{"formula": "H interstitial in low-density amorphous InGaZnO4 (4.75 g/cm³)", "case": "sample #7, 168 atoms", "xc": "HISS + transition-state theory with r²SCAN prefactors", "remark": "a learned potential made the glass; the activation energy is too high, to judge by measurements", "log10 of the effective defect diffusivity in cm²/s at 100 °C, Fermi level at the conduction band minimum, including trapping at charge -1": -29.3, "log10 of the effective defect diffusivity in cm²/s at 200 °C, Fermi level at the conduction band minimum, including trapping at charge -1": -23.4, "log10 of the effective defect diffusivity in cm²/s at 300 °C, Fermi level at the conduction band minimum, including trapping at charge -1": -19.5, "log10 of the effective defect diffusivity in cm²/s at 400 °C, Fermi level at the conduction band minimum, including trapping at charge -1": -16.8}